DFT results

| Formula | Symmetry | Case | Theory | Valence band maximum below the vacuum level [eV] |
|---|---|---|---|---|
| LiCaUF8 | I-4 | (101) surface, ending in F over F and CaF, from the bulk band edges | HSE06 | 8.30 |
| Ba2LaInSe4 | P2/m | (111) surface, ending in Se over Ba2LaInSe2, from the bulk band edges | r2SCAN+rVV10 | 3.31 |
| MgHg3Se4 | P-43m | (210) surface, ending in half a plane of Hg over half a plane of Se, Mg (out of MgHg) and 2 Se, from the bulk band edges | r2SCAN+rVV10 | 5.57 |
| sarabauite (CaSb$_{10}$O$_{10}$S$_6$) | - | (10-1) surface plane, terminated by Sb over S, from the bulk band edges | r²SCAN | 5.14 |
| SrZnNi(PO$_4$)$_2$ | P-1, triclinic | (001) surface plane, terminated by Sr over O, from the bulk band edges | r2SCAN+U | 5.27 |
| Na$_3$Sr$_3$GaP$_4$ | P6$_3$mc, hexagonal | (10-10) surface plane, terminated by Sr over 2 Na, from the bulk band edges | r2SCAN+rVV10 | 2.40 |
| LaSe$_2$ | P2$_1$/c, monoclinic | (10-1) surface plane, terminated by La over Se, from the bulk band edges | r2SCAN+rVV10 | 4.39 |
| Nb$_2$RuPtSn$_2$ | I-42d, tetragonal | (001) surface plane, terminated by Nb$_2$Sn$_2$ over RuPt, from the bulk band edges | r²SCAN | 4.71 |